Calculated properties

trigonal AsB2In2P3 (space group P3m1); r2SCAN (remark: doubtful); density of states within about 0.2 eV of the Fermi level 0.267 states/eV per atom
cubic CTlY3 (space group Pm-3m), using the Sc3TlC cell parameters; WC; density of states within about 0.2 eV of the Fermi level 0.250 states/eV per atom
MgAu4In2 (space group I4/mmm); HSE06; density of states within about 0.2 eV of the Fermi level 0.267 states/eV per atom
Pt2Cu3 (space group R-3m), on the lattice of Co2Cu3; HSE12s; density of states within about 0.2 eV of the Fermi level 0.273 states/eV per atom
orthorhombic CoTa4 (space group Ibam); HLE17; density of states within about 0.2 eV of the Fermi level 1.054 states/eV per atom
cubic MnNi3S4 (space group P-43m), using the ZnNi3S4 cell parameters; optB88-vdW+SOC; density of states within about 0.2 eV of the Fermi level 0.594 states/eV per atom
Sc5BiSe4 (space group Immm); PBEsol; density of states within about 0.2 eV of the Fermi level 0.548 states/eV per atom; shear modulus (Hill average) 41.24 GPa; Young's modulus (Hill average) 106.2 GPa; Poisson's ratio (Hill average) 0.288; longitudinal speed of sound in a polycrystal 4.825 km/s; transverse speed of sound in a polycrystal 2.634 km/s
Ti5Mg2 (space group C2/m), +2.25% uniaxial strain along [010], other dimensions held; MS0; density of states within about 0.2 eV of the Fermi level 1.271 states/eV per atom
rhombohedral H4SrTi (space group R-3m); HISS; density of states within about 0.2 eV of the Fermi level 0.182 states/eV per atom; shear modulus (Hill average) 45.90 GPa; Young's modulus (Hill average) 114.6 GPa; elastic constant C11 118.5 GPa; elastic constant C12 49.67 GPa; elastic constant C13 41.26 GPa
cubic GaMnPd2 (space group Fm-3m); rVV10; density of states within about 0.2 eV of the Fermi level 0.513 states/eV per atom; mean Fermi velocity 6.129 10⁵ m/s; spin polarisation near the Fermi level -21.07 %; largest spin moment on one atom 3.785 μB
tetragonal InMn2W (space group P4/mmm); rSCAN; density of states within about 0.2 eV of the Fermi level 0.601 states/eV per atom; mean Fermi velocity 3.192 10⁵ m/s; spin polarisation near the Fermi level 30.10 %; largest spin moment on one atom 3.372 μB
orthorhombic CoCuPdPt (space group Pmmm); r2SCAN-L; density of states within about 0.2 eV of the Fermi level 0.828 states/eV per atom; spin polarisation near the Fermi level -61.21 %; largest spin moment on one atom 2.047 μB
tetragonal BaMnP2V (space group I-4m2), (001) biaxial strain, ε = -2.25%; HSE06 (remark: doubtful); density of states within about 0.2 eV of the Fermi level 0.175 states/eV per atom; spin polarisation near the Fermi level -81.37 %; largest spin moment on one atom 3.708 μB
tetragonal Fe2Ir5Ni2Si (space group P4/mmm); PBEsol (remark: doubtful); density of states within about 0.2 eV of the Fermi level 1.164 states/eV per atom
tetragonal Al4MgRh5 (space group P4/mmm); PBEsol; density of states within about 0.2 eV of the Fermi level 0.182 states/eV per atom; shear modulus (Hill average) 110.8 GPa; Young's modulus (Hill average) 277.7 GPa; elastic constant C11 341.0 GPa; elastic constant C12 119.4 GPa; elastic constant C13 113.2 GPa
La2Ni2Au (space group Cmmm); LAK; density of states within about 0.2 eV of the Fermi level 0.769 states/eV per atom
Ta3WGe3 (space group R3m); TASK (remark: doubtful); density of states within about 0.2 eV of the Fermi level 0.741 states/eV per atom
rhombohedral HfNbS6Sn (space group R3); OFR2; density of states within about 0.2 eV of the Fermi level 0.253 states/eV per atom
tetragonal Al6MgSc (space group P4/mmm), (001) biaxial strain, ε = -1%; rev-vdW-DF2; density of states within about 0.2 eV of the Fermi level 0.392 states/eV per atom; energy relative to the unstrained cell 1.760 meV/atom; mean in-plane stress, positive in tension -1.710 GPa
hexagonal As2CrZr6 (space group P-62m); optB88-vdW; density of states within about 0.2 eV of the Fermi level 0.869 states/eV per atom
TaPt2 (space group Fd-3m), on the lattice of TaCo2; revTPSS; density of states within about 0.2 eV of the Fermi level 0.650 states/eV per atom
tetragonal MgPd6Ta (space group P4/mmm); OFR2; density of states within about 0.2 eV of the Fermi level 0.471 states/eV per atom
Ti3Ru2Cu (space group P4/mmm), +2.4% uniaxial strain along [001], other dimensions held; PBEsol; density of states within about 0.2 eV of the Fermi level 0.706 states/eV per atom; energy relative to the unstrained cell 5.637 meV/atom; uniaxial stress, positive in tension 5.666 GPa
MgSn (space group Pm-3m); PBEsol+SOC; density of states within about 0.2 eV of the Fermi level 0.482 states/eV per atom